W4Se5Te3 (space group P3m1) / r²SCAN+rVV10 / lowest optical phonon frequency at Γ (imaginary shown as negative) 14.42 cm-1
FrKTiCl6 (space group F-43m) / PBEsol / lowest optical phonon frequency at Γ (imaginary shown as negative) 24.98 cm-1 / one-third of the trace of the high-frequency dielectric tensor 3.364 / isotropically averaged refractive index n(λ → ∞) 1.834 / birefringence n<sub>∥</sub> − n<sub>⊥</sub> relative to the optic axis 0.000
orthorhombic barium indate, +2.4% [100] uniaxial strain, lateral dimensions fixed / r2SCAN / lowest optical phonon frequency at Γ (imaginary shown as negative) 77.41 cm-1 / one-third of the trace of the high-frequency dielectric tensor 4.186 / isotropically averaged refractive index n(λ → ∞) 2.046
tetragonal Be<sub>2</sub>CuAlTe<sub>4</sub> (space group I-42m, No. 121) / PET-OMat-S (machine-learned potential) / lowest optical phonon frequency at Γ (imaginary shown as negative) 72.20 cm-1